{"formula": "InGaZnO4 in a low-density amorphous state at 5.24 g/cm³", "case": "O atom (bonded to 2 In, 1 Ga and 1 Zn at 1.90 to 2.26 Å), defect-free, quenched sample 5", "xc": "r²SCAN", "remark": "such values missed their lab check; a learned potential made the glass", "¹⁷O quadrupolar coupling constant C_Q [MHz]": -2.17, "η (EFG)": 0.76}